First-principles data

formula  symmetry  functional  DOS near E_F (about ±0.4 eV) [states/eV per atom]
Ti2VZr  P4/mmm, #123  N12  1.634